Calculated properties

| Crystal | Symmetry | System | Theory | Remark | Result |
|---|---|---|---|---|---|
| AgPd₅V₂ | I4/mmm, #139 | lattice fixed to that of V₂NiPd₅ | SevenNet-l3i5 (machine-learned potential) | - | lowest zone-center optical phonon frequency (negative if imaginary) -47.22 cm^-1 |
| GaSbO4 | F-43m | - | optB86b-vdW | doubtful | m_h* (harmonic average over directions) 2.573 m₀ |
| CdPb₂S₃ | Immm, #71 | - | AM05 | doubtful | CBM effective mass 0.19 m₀ |
| GaHf₄N₂Sn | P6̄m2, #187 | - | DFT (r2SCAN) | - | cell volume per atom 16.0 Å³ per atom |
| Lu₂PRu | Amm2, #38 | - | DFT-PBEsol | - | theoretical energy gap 0.00 eV |
| AgAuLa₂O₆ | Pm, #6 | - | MACE-MPA-0 (machine-learned potential) | - | bulk modulus B_0 102 GPa |
| GeSiTi | Fdd2, #43 | - | vdW-DF-C09 | - | DOS near E_F (about ±0.2 eV) 0.364 states/eV per atom |
| MoSeTe | R3m | +3% biaxial strain in the (0001) plane | PBEsol+DMFT | - | largest paramagnetic-state d-shell local moment at long times 0.000 Bohr magnetons; max. instantaneous d moment 1.797 Bohr magnetons |